According to r²SCAN, diffusion of interstitial Fe in titanium monosilicide (TiSi) [No. 62] (axes b < c < a) has a Bader charge of Fe (in the lowest state) of -0.91 e, a magnetic moment of Fe (in the lowest state) of 0.84 μB, a relaxation volume (in the lowest state) of 14.3 Å³, a shortest Fe-Ti distance (in the lowest state) of 2.26 Å and a shortest Fe-Si distance (in the lowest state) of 2.29 Å. At the ωB97M-V//ωB97X-D3(BJ) level, the gas-phase dissociative ionization e⁻ + Zr(NMe2)3(SMe) → Zr(NMe2)2(SMe)⁺ + NMe2 + 2 e⁻ (remark: not checked against measurements) shows a thermochemical threshold energy at 0 K of 9.40 eV. At the r²SCAN level, a Be-on-Ga substitution neighboring a Ge-on-Ga substitution (Be_Ga–Ge_Ga) in alpha-gallium nitride (charge 0, atom: Ge with 4 N at 1.86 to 1.91 Å, part of the defect) shows a Bader charge of Ge (ground state) of 2.01 e. According to HSE, Be on Al's site next to a vacancy of Al in wurtzite AlN [P63mc] (charge -1, spin 3/2, about Cs symmetry, nucleus: Al with 4 N at 1.85 to 1.90 Å, 3.79 Å from the atom with the most spin, mean of 2 alike) (remark: a state with opposed spins is lower; the ground state is unsure) has a quadrupole coupling eQVzz/h of ²⁷Al of -3.46 MHz, a field-gradient asymmetry η of 0.62, a net spin on the atom (in its Voronoi cell) of -0.001 electrons, a net s spin on the atom (in its PAW sphere) of -0.002 electrons, a net p spin on the atom (in its PAW sphere) of -0.003 electrons and a net d spin on the atom (in its PAW sphere) of 0.004 electrons. According to PBEsol on HSE06 geometries, Ga on Hf's site next to a vacancy of O in HfZrO4 [Pc] (polar orthorhombic phase, Hf and Zr in alternate (001) planes, charge 0, spin 1/2, on the O site with 2 Hf and 1 Zr at a mean 2.11 Å, about C1 symmetry, nucleus: Ga with 5 O at 1.99 to 2.27 Å, part of the defect and with the most spin) (remark: this charge is never the stable one; the isotropic part lacks core polarization) has an isotropic ⁶⁹Ga hyperfine coupling a of 3184 MHz and an axial ⁶⁹Ga hyperfine coupling b (A∥ = a + 2b) of 40.5 MHz. At the LAK on r²SCAN geometries level, a Ga atom (bonded to 6 O; to 5 O without the defect; 2.35 Å from the defect) at interstitial H (charge -1; as a hydroxyl; nearest metals Ga at 2.3 Å, Ga at 2.5 Å, In at 2.5 Å, Ga at 2.9 Å and In at 3.0 Å) in non-crystalline In-Ga oxide of metal composition In:Ga = 1:2 (remark: such values missed their lab check; a learned potential made the glass; metals trap two of the electrons, and in HSE06 such forms are almost never as stable as charge +1; includes a lasting rearrangement of the glass; the sign means little, as η is near 1) shows a quadrupole coupling C_Q of ⁷¹Ga of 12.2 MHz. According to HSE06 ΔSCF on r²SCAN geometries, a C-on-O substitution neighboring a F-on-O substitution (C_O–F_O) in alpha-aluminum oxide (charge -3, atom: F with 2 Al at 1.78 to 1.89 Å and 2 O at 2.26 to 2.28 Å, part of the defect) (remark: such values missed their lab check, which had only other elements) has a core-level F 1s binding-energy shift (relative to F on O's site at charge +1) of -4.29 eV. At the DD-PBE0 on HSE06 geometries level, Li on Mg's site next to a vacancy of Mg in MgO [Fm-3m] (charge -1, spin 1, about C2v symmetry, nucleus: Mg with 6 O at 2.03 to 2.15 Å, 2.1 Å from the atom with the most spin, mean of 2 alike) (remark: the isotropic part lacks core polarization) shows an isotropic ²⁵Mg hyperfine coupling a of 1.24 MHz and an axial ²⁵Mg hyperfine coupling b (A∥ = a + 2b) of -0.15 MHz. At the r²SCAN+rVV10 level, the etch step (*Si)2SiCl2 → the surface without it + SiCl2(g) (SiCl2 leaving; once the site has reacted with 1 HCl) on (100)-oriented Si0.5Ge0.5 with a 2×1 surface whose dimer atoms each carry one Cl (at the Si that starts bonded to Cl at 2.06, Cl at 2.07, Si at 2.36 and Si at 2.38 Å, whose 2.36 Å bond breaks, whose 2.38 Å bond breaks, 1.22 nm² cell) (remark: includes the strain of a crowded layer; its k-points omit Γ, so the gap may be too wide; one random arrangement of the alloy; other bonds change too) shows a computed gap of the thin slab with its surface states (after the step, with any gaseous product gone) of 0.73 eV. According to GGA-PBEsol, grain boundary diffusion of Li along the Σ5 (210)[001] symmetric tilt grain boundary in fcc Rh (remark: the same calculation in r2SCAN missed its lab check) has an energy of the substitutional Li above the most stable state of Li there of 0.12 eV, an energy of the pair of substitutional Li and a vacancy on Rh sites above the most stable state of Li there of 0.97 eV and an energy of the Li interstitial or interstitialcy above the most stable state of Li there of 0.00 eV. At the r²SCAN level, a C-on-O substitution neighboring a Sr-on-Hf substitution (C_O–Sr_Hf) in polar orthorhombic hafnia [No. 29] (charge -2, at a 4-fold site of O, C1 symmetry, atom: the defect's C, with 1 O, 3 Hf and 1 Sr as neighbours) shows a single-atom (Einstein) wavenumber (stiffest axis, with all other atoms held) of 861 cm-1, a single-atom (Einstein) wavenumber (middle axis, with all other atoms held) of 571 cm-1 and a single-atom (Einstein) wavenumber (softest axis, with all other atoms held) of 515 cm-1. According to r²SCAN, chlorine trapped by the palladium vacancy in palladium silicide (Pd2Si) [No. 189] (lowest of the inequivalent Pd sites, Cl with 6 Pd and 5 Si neighbours, host Si atoms displaced from their lattice sites) (remark: rough, from a coarse k-mesh) has a relaxation volume of 13.6 Å³. At the HSE06 on r²SCAN geometries level, a Ga atom (bonded to 4 O; 3.62 Å from the defect) at an O vacancy holding one H (charge +1; as H on metal; the missing O was bonded to 2 Ga and 1 Zn; nearest metals Ga at 1.6 Å, Zn at 2.3 Å, Ga at 2.8 Å, Ga at 2.8 Å and Ga at 3.2 Å) in non-crystalline Ga-Zn oxide of metal composition Ga:Zn = 5:1 (remark: such values missed their lab check; a learned potential made the glass) shows a quadrupole coupling C_Q of ⁷¹Ga of 27.2 MHz. At the PBEsol on HSE06 geometries level, an Y-on-Ge substitution neighboring an Y-on-Ge substitution (Y_Ge–Y_Ge) in alpha-quartz germania (charge -1, spin 1/2, about C1 symmetry, nucleus: O with 2 Ge at 1.77 to 1.93 Å and 1 Y at 2.37 Å, part of the defect, 2.42 Å from the atom with the most spin) (remark: this charge is never the stable one) shows an isotropic ¹⁷O hyperfine coupling a of -3.57 MHz, an axial ¹⁷O hyperfine coupling b (A∥ = a + 2b) of -13.3 MHz and a net spin on the atom (in its Voronoi cell) of 0.076 electrons. According to GGA-PBEsol, the band of the symmetric W-C stretch of C bonded to O and three W (mixed with the skeletal bend at C bonded to O and three W; one mode per cell) at the reacting site after the step Ru(dmbd)(CO)3 → Ru(dmbd)(CO)2* + CO* (dmbd = 2,3-dimethylbutadiene) on clean W(110) surface (lateral cell size 1.1 nm²) (remark: the product may have lower forms) has a mean length of the stretching bonds of 2.128 Å. According to r²SCAN+rVV10//rev-vdW-DF2, solid Fe(C11H5F6N3)(hfac)2 (C11H5F6N3 has SMILES FC(F)(F)c1cc(C(F)(F)F)nc(-c2ccccn2)n1) (P21/c molecular crystal with 4 formula units in the primitive unit cell) (remark: the same calculation in rev-vdW-DF2 missed its lab check on differences between like compounds) has a static sublimation energy (no vibrations) of 192.3 kJ/mol and a sublimation enthalpy at 298 K (estimated as the static energy minus 2RT) of 187.3 kJ/mol. At the ωB97M-V/SMD//B3LYP-D4 with 12 explicit outer waters level, aqueous [La(C3H2O4)(OH)(H2O)6] (dodecahedral, singlet, ligand bound by 1 carboxyl O; ligand, in any protonation state: malonate) shows a total intrinsic atomic orbital charge on the outer waters of -0.12 e. According to RPBE ΔSCF on r²SCAN+rVV10 geometries, a Cl atom (in Cl4Ta; bonded to Ta, and to Pt of the surface; one of 2 alike) of the adsorbed product of the step TaCl5 → TaCl4* + Cl* on clean Pt(111) surface (areal coverage of 0.94 per square nanometer) (remark: its lab check passed, but had no case like this; the program warned about the relaxation's electronic state; the product may have lower forms) has a core-level Cl 2p3/2 binding energy (from the Fermi level, calibrated to one measured line) of 198.00 eV. At the optB88-vdW//rev-vdW-DF2 level, the reaction N2H4* → NH2NH* + H* on Mo(110) precovered with 1.1 PhMe per nm² (1.75 nm² cell) (remark: the same calculation in rev-vdW-DF2 missed its lab check on clean surfaces' barriers) shows an activation barrier from the adsorbed reactant of 0.55 eV and a reverse activation barrier from the separately adsorbed products of 1.87 eV. According to HSE, a vacancy of Al next to interstitial H in zinc-blende AlAs [F-43m] (in its lowest form at each charge) (remark: not checked against measurements) has a transition level above valence band (-1/-2) of 1.03 eV, a pressure coefficient of the transition level's height above the valence band (-1/-2) of -11 meV/GPa and a pressure coefficient of the transition level's depth below the conduction band (-1/-2) of -9 meV/GPa. According to HSE06 ΔSCF on r²SCAN geometries, a Si-on-Y substitution neighboring an O monovacancy (Si_Y–V_O) in bixbyite yttria (charge -3, on the Y site with 6 O at 2.25 to 2.33 Å, atom: Si with 1 O at 1.77 Å and 4 Y at 2.82 to 2.99 Å, part of the defect) (remark: such values missed their lab check; the frozen core may make Si's shifts 10 to 20% too large) has a core-level Si 2p binding-energy shift (relative to Si on Y's site at charge +1) of -5.23 eV. According to LAK on r²SCAN geometries, a Ga atom (bonded to 5 O; 3.94 Å from the defect) at an O vacancy holding two H (charge 0; as two H on metals; the missing O was bonded to 3 Ga; nearest metals Ga at 1.9 Å, Ga at 2.0 Å, Ga at 2.1 Å, Ga at 3.7 Å and Ga at 3.9 Å) in non-crystalline In-Ga oxide of metal composition In:Ga = 1:5 (remark: such values missed their lab check; a learned potential made the glass) has a quadrupole coupling C_Q of ⁷¹Ga of -14.6 MHz. According to r²SCAN, fcc Cu Σ5(310)[001] STGB (P on a host site at the boundary) (40-site bicrystal, 3.6 Å wide at its narrowest, GBs every 12 Å, one P atom per 0.20 nm² of GB, strained along the GB normal at 0 K with lateral lattice constants fixed, ε = 0 at the pristine bicrystal length, positive = tensile) (remark: not fully relaxed) has a normal stress (at 15% strain) of 8.6 GPa and a normal stress (at 21% strain) of 7.5 GPa. At the rev-vdW-DF2 level, the band of the skeletal bend at C bonded to three C and Pt (the higher in wavenumber of 2 such; 2 modes per cell) at the reacting site after the step Pt(MeCp)Me3 → C9H15Pt* + H* (Pt(MeCp)Me3 dissociates at a C-H bond of the ring's methyl) on Ir(111), with a quarter layer of O in fcc hollows (2×2) (1.0 nm² cell) (remark: such values missed their lab check in r2SCAN+rVV10; the product may have lower forms) shows a harmonic wavenumber (intensity-weighted mean) of 629 cm-1. According to HSE, Ba on Cd's site in wurtzite CdS [P63mc] (remark: a further charge may be stable) has an only stable charge of 0.00 e. According to PBEsol on r²SCAN+rVV10 geometries, a shorted capacitor of tetragonal (P4mm) PbZr0.5Ti0.5O3 (001) between Rh-ended RhAl(001) electrodes (17 cation planes thick, ending in PbO, ordered alloy, CsCl-type RhAl strained to fit the film, abrupt single-domain model) (remark: the same calculation in HSE06 missed its lab check; the electrode is strained by up to 5.2%) has an electron barrier (interface that the polarization points away from) of 1.25 eV, an electron barrier (interface that the polarization points toward) of 0.79 eV, a hole barrier (interface that the polarization points away from) of 1.15 eV and a hole barrier (interface that the polarization points toward) of 1.61 eV. At the PBEsol at r²SCAN's lattice level, P on Si's site in ZrSiO4 [I41/amd] (charge +1, D2d symmetry) shows a mean distance from P to 4 O neighbours (for the defect's P) of 1.550 Å. According to ωB97M-V on a saddle from the learned potential OrbMol-v2, the gas-phase insertion RuCl4 + SiH2 → Ru(SiH2Cl)Cl3 (remark: not checked against measurements; DFT didn't confirm this saddle; a ground state's spin is unsure) has a transition-state electronic energy relative to the separated reactants (singlet path, step 1 of 2) of -27.7 kJ/mol and a transition-state electronic energy relative to the separated reactants (singlet path, step 2 of 2) of -309.6 kJ/mol. At the r²SCAN+rVV10 level, a neutral C atom on As's site in adsorbate-free InAs(001)-β2(2×4) (2.96 nm² slab cell) (remark: this method missed its lab check; a carrier lies partly on the slab's underside; may include the trapping of the dopant's carrier) shows a segregation energy from the seventh atomic layer to the top atomic layer (negative if favourable) of -0.06 eV, a segregation energy from the seventh atomic layer to the third atomic layer (a fourfold site) (negative if favourable) of -0.28 eV, a segregation energy from the seventh atomic layer to the third atomic layer (a threefold site next to one anion) (negative if favourable) of -0.06 eV and a segregation energy from the seventh atomic layer to the fifth atomic layer (negative if favourable) of -0.15 eV. At the r²SCAN level, a Cr-on-Zn substitution (Cr_Zn) in sphalerite (zinc sulphide) (spin-polarized, total moment 4 μB at charge state 0 and 5 μB at charge state -1) (remark: the carrier changes its orbital on the way; such barriers missed their lab check, and real ones can be far lower) shows a classical capture barrier from the configuration-coordinate curves (electron capture at charge 0) of 0.10 eV and a Marcus capture barrier (electron capture at charge 0) of 0.11 eV. At the LAK on r²SCAN geometries level, an O atom (bonded to 3 Ga at 1.78 to 1.96 Å) in Ga2O3 in the amorphous state (sample 5, generated by quenching, no defect introduced) (remark: such values missed their lab check; a learned potential made the glass) shows a quadrupole coupling C_Q of ¹⁷O of 4.43 MHz. According to B2GP-PLYP-D3(BJ)//ωB97X-D3(BJ), the gas-phase dissociation As(OH)(OiPr)2 → As(OH)(OiPr) + OiPr (remark: not checked against measurements) has a bond dissociation energy at 0 K of 3.50 eV.